Q: What does DFT (PBEsol) give for inverse perovskite La3InO (at 1.5 GPa)?
A: The cell volume per atom is 24.7 Å³/atom.